Computed values

PET-MAD-S 1.6 (machine-learned potential) gives TaNbPd (P4/nmm) an elastic constant C44 of 58.74 GPa, a Poisson's ratio (Hill average) of 0.374, a longitudinal speed of sound in a polycrystal of 4.114 km/s, a transverse speed of sound in a polycrystal of 1.846 km/s and an elastic Debye temperature of 240.9 K.